Simulation summary

crystal & space group & system & theory & remark & result \\
\hline
Ti$_5$TaIr$_2$ & P$\bar{4}$m2 & - & HSE06 & - & mean density of states in a window of roughly ±0.4 eV centred on E$_F$ 0.783 states/eV per atom \\
Pb$_3$SSe$_2$ & P2$_1$/m & (010) face, 6.4 Å thin film & r2SCAN & - & ionization energy 4.70 eV \\
Fe2Ga3 & P-3m1 & (0001) surface, 19.5 Å film & HSE06 & - & vacuum work function 4.69 eV \\
Fe$_3$Pd$_3$PtNi$_2$ & Cm & - & r2SCAN & - & heat of formation -0.14 eV/atom \\
Bi7SbS12 & Pm & - & r2SCAN+D3(BJ) & - & volume 24.9 Å3/atom \\
Ta$_2$Rh$_2$In & - & thin film exposing the (001) face, roughly 8 angstroms thick, using the ordered phase's crystallographic axes, outermost tantalum atoms replaced by molybdenum & HSE06 & - & vacuum work function 4.25 eV \\
KInCl$_3$ & R3 & - & PBE0 & - & elastic tensor component C$_{13}$ 12.25 GPa; elastic tensor component C$_{33}$ 16.92 GPa; elastic tensor component C$_{44}$ 7.34 GPa; Poisson's ratio (Hill) 0.341 \\
LiBa2RuO6 & Fm-3m & (110) surface, 8.5 Å film & PBEsol+DMFT & - & maximum dynamically screened moment of a d shell in the paramagnetic state 1.643 Bohr magnetons; largest instantaneous d-shell moment m$_{inst}$ 2.170 Bohr magnetons \\
WRh$_3$ & P6$_3$/mmc & Sn-on-W substitution, 25% Sn substitution & revTPSS & - & mean density of states in a window of roughly ±0.4 eV centred on E$_F$ 0.747 states/eV per atom \\
Y$_2$LuScO$_6$ & P2$_1$/c & (010) face, 5.5 Å thin film & HSE06 & - & surface energy per unit area 1.39 J m-2 \\
tungstia & P$\bar{4}$2$_1$m & Au-on-W substitution, 25% Au substitution & r2SCAN & - & theoretical gap between the highest occupied and lowest unoccupied levels 0.000 eV \\
Sr$_4$Pt$_2$Cu$_6$PbAs$_7$ & C2 & pair in the close arrangement & MACE-MPA-0 (machine-learned potential) & doubtful: the cells may differ in a second way, such as a distortion that only some of them made, so their differences needn't come from the stated change & pair binding energy (negative = bound) -0.207 eV \\
Mg$_8$Si$_3$GeO$_{16}$ & Pm & - & HSE06 & doubtful: it includes the strain energy of another functional's geometry & mixing energy relative to Mg$_2$SiO$_4$ and Mg$_2$GeO$_4$ in the Pnma structure 2.457 meV atom⁻¹ \\
HfTiGe & P$\bar{6}$2m & - & PBEsol+DMFT & - & maximum dynamically screened moment of a d shell in the paramagnetic state 0.118 Bohr magnetons; largest instantaneous d-shell moment m$_{inst}$ 1.633 Bohr magnetons; m*/m$_{band}$ 1.113 \\
PtTeCl$_2$ & - & neutral Pt-site vacancy in a sheet, 32-atom simulation cell & r2SCAN & doubtful & ionization energy 6.60 eV \\
Cd$_2$ZnSeTe$_2$ & Cmc2$_1$ & - & PET-OMAD-S (machine-learned potential) & - & volume 29.8 Å3/atom \\
Sc2InSe & R-3m & - & PBEsol & - & θ$_D$ from elastic constants 317.9 K \\
Ba$_2$YB$_2$O$_6$Cl & P2$_1$/m & neutral Ba-site vacancy (11-fold site), relative to the pure elements, supercell of 48 atoms & r2SCAN & - & ΔE$_f$ 9.27 eV \\
Sc$_2$Co$_7$NiAl$_2$ & Pm & dopants far apart & HSE06 & - & mean density of states in a window of roughly ±0.4 eV centred on E$_F$ 0.338 states/eV per atom; spin polarization around the Fermi energy -5.91 %; total spin moment per cell 25.36 Bohr magnetons; largest local spin magnetic moment μ$_{spin}$ 2.020 Bohr magnetons \\
AuGaSe$_2$ & Pna2$_1$ & (010) face, 8.5 Å thin film & optB86b-vdW & doubtful: it includes the strain energy of another functional's geometry & surface energy per unit area 0.29 J m-2 \\
In$_4$AlSb$_5$ & I$\bar{4}$m2 & (100) face, 6.9 Å thin film & PBEsol & - & surface energy per unit area 0.49 J m-2 \\
MgLa$_4$Cu & P4/mmm & (110) face, 10.4 Å thin film & HSE06 & - & mean density of states in a window of roughly ±0.2 eV centred on E$_F$ 1.015 states/eV per atom \\
Hf$_2$SnS$_4$Se$_2$ & Cm & nanosheet, 1L nanosheet & rev-vdW-DF2 & doubtful & ionization energy 6.26 eV \\
Ir$_3$B$_2$ & Fdd2 & - & BEEF-vdW & doubtful: it includes the strain energy of another functional's geometry & heat of formation -0.15 eV/atom \\